{"compound": "tetragonal Au4 Ba5 Pd1", "space_group": "P4/mmm", "method": "r²SCAN", "n(Ba 5p) per atom summed over filled states": 6.0, "DOS-weighted average of E − EF over occupied Ba 5p states [eV]": -14.27, "n(Pd 4d) per atom summed over filled states": 9.7, "DOS-weighted average of E − EF over occupied Pd 4d states [eV]": -2.48, "n(Au 5d) per atom summed over filled states": 9.8, "DOS-weighted average of E − EF over occupied Au 5d states [eV]": -4.60}
{"compound": "cubic Mn2 Ru1", "space_group": "Fd-3m", "method": "r²SCAN", "n(Mn 3d) per atom summed over filled states": 5.7, "DOS-weighted average of E − EF over occupied Mn 3d states [eV]": -3.23, "n(Ru 4d) per atom summed over filled states": 7.4, "DOS-weighted average of E − EF over occupied Ru 4d states [eV]": -2.44}
{"compound": "trigonal Fe2 O6 Pa1 Tl3", "space_group": "P-3m1", "method": "r2SCAN+U", "n(Pa 6d) per atom summed over filled states": 1.7, "centre of gravity of the occupied Pa 6d states with respect to the top of the valence band [eV]": -4.05, "n(Pa 5f) per atom summed over filled states": 1.5, "centre of gravity of the occupied Pa 5f states with respect to the top of the valence band [eV]": -2.28, "n(O 2p) per atom summed over filled states": 4.9, "centre of gravity of the occupied O 2p states with respect to the top of the valence band [eV]": -2.58}
{"compound": "Pd5Au6Sn", "space_group": "Immm", "method": "r²SCAN", "n(Pd 4d) per atom summed over filled states": 9.4, "DOS-weighted average of E − EF over occupied Pd 4d states [eV]": -2.33, "n(Au 5d) per atom summed over filled states": 9.7, "DOS-weighted average of E − EF over occupied Au 5d states [eV]": -4.26, "n(Sn 5s) per atom summed over filled states": 1.5, "DOS-weighted average of E − EF over occupied Sn 5s states [eV]": -8.01}
{"compound": "rhombohedral Ga1 O4 Tl1 Zn1", "space_group": "R3m", "method": "r²SCAN", "n(Ga 4s) per atom summed over filled states": 0.5, "centre of gravity of the occupied Ga 4s states with respect to the top of the valence band [eV]": -5.92, "n(Ga 4p) per atom summed over filled states": 0.8, "centre of gravity of the occupied Ga 4p states with respect to the top of the valence band [eV]": -3.87, "n(O 2p) per atom summed over filled states": 5.0, "centre of gravity of the occupied O 2p states with respect to the top of the valence band [eV]": -2.53}
{"compound": "monoclinic Cd5 Li2 O5", "space_group": "C2/m", "method": "r²SCAN", "n(Cd 4d) per atom summed over filled states": 9.9, "DOS-weighted average of E − EF over occupied Cd 4d states [eV]": -8.63, "n(O 2p) per atom summed over filled states": 5.3, "DOS-weighted average of E − EF over occupied O 2p states [eV]": -3.64}
{"compound": "CuRh2O4", "space_group": "I41/amd", "method": "r²SCAN", "n(Cu 3d) per atom summed over filled states": 9.4, "DOS-weighted average of E − EF over occupied Cu 3d states [eV]": -1.86, "n(Rh 4d) per atom summed over filled states": 7.3, "DOS-weighted average of E − EF over occupied Rh 4d states [eV]": -2.65, "n(O 2p) per atom summed over filled states": 4.9, "DOS-weighted average of E − EF over occupied O 2p states [eV]": -5.00}
{"compound": "monoclinic Ac2 Cs3 La1 O6", "space_group": "C2/m", "method": "r²SCAN", "n(Cs 5p) per atom summed over filled states": 5.9, "centre of gravity of the occupied Cs 5p states with respect to the top of the valence band [eV]": -8.14, "n(La 5d) per atom summed over filled states": 1.2, "centre of gravity of the occupied La 5d states with respect to the top of the valence band [eV]": -1.44, "n(La 4f) per atom summed over filled states": 0.2, "centre of gravity of the occupied La 4f states with respect to the top of the valence band [eV]": -0.67}